DFT results

Q: What does OFR2 give for FeCsSb [P4/nmm] (at 8 GPa)?
A: The calculated band gap is 0.00 eV.

Task: estimate the DFT-r2SCAN result for SnCr4S8 [F-43m] (ferromagnetic alignment).
Answer: calculated band gap 0.00 eV

Q: What does DFT (LDA) give for WYO4 [Cmmm] ((010) biaxial strain, ε = +3%)?
A: The calculated band gap is 0.00 eV.

Q: What does WC give for VMgO3 [Cmcm] ((010) biaxial strain, ε = -3%)?
A: The calculated band gap is 0.99 eV.

Task: estimate the DFT-HSE06 result for Ga2Ni3IrRe2 [P-4m2] (at the lattice parameters of Mn2IrNi3Ga2).
Answer: calculated band gap 0.00 eV

Task: estimate the PBEsol+DMFT result for ZnNi3La2Sb4 [P-4m2] (-1% axial strain in the [110] direction).
Answer: calculated band gap 0.00 eV

Task: estimate the DFT-PBEsol result for Co2VHfB6 [C2/m].
Answer: calculated band gap 0.00 eV

Q: What does DFT-HSE06 give for In5Br4I [C2/m]?
A: The calculated band gap is 1.78 eV.

Q: What does DFT-HSE06 give for Cd3S2Te [Cm] (P1 order)?
A: The calculated band gap is 1.38 eV.

Q: What does DD-r2SCANH give for Ga4AlP5 [I-4m2] (at 3 GPa)?
A: The calculated band gap is 2.28 eV.

Q: What does DFT-HSE06 give for SrLi2K2P2 [R-3m] ((0001) biaxial strain, ε = -3%)?
A: The calculated band gap is 0.00 eV.

Task: estimate the revM06 result for Ge2ZrF8 [C2/m].
Answer: calculated band gap 7.57 eV

Q: What does DFT-PBEsol give for KBiN2 [Fd-3m]?
A: The calculated band gap is 0.00 eV.

Q: What does HSE06@PBE give for wolframite TaInO4 [P2/c] (-1% axial strain in the [100] direction)?
A: The calculated band gap is 5.50 eV.

Q: What does MGGAC give for Mo4ZrHfO16 [C2/m] (+3% axial strain in the [100] direction)?
A: The calculated band gap is 3.56 eV.

Task: estimate the DFT-PBEsol result for Hg4SSeTe2 [C2].
Answer: calculated band gap 0.00 eV